## ZnO:Nb (P6_3mc, N_Nb = 5.9×10²⁰ cm⁻³, substitutional on 1.39% of the Zn sublattice), periodic array of neutral dopants, undoped r2SCAN lattice, site symmetry m, no SOC
r2SCAN meta-GGA results
remark: not checked against measurements; another form is close in energy, and other methods may prefer it
mean energy of the third-lowest majority-spin Nb d level in the conduction band above the valence band edge: 2.77 eV
bottom of the third-lowest majority-spin Nb d level in the conduction band (above the valence band edge): 2.76 eV
top of the third-lowest majority-spin Nb d level in the conduction band (above the valence band edge): 2.83 eV
occupation of the third-lowest majority-spin Nb d level in the CB: 0.0 %
share on Nb of the third-lowest majority-spin Nb d level in the conduction band: 71 %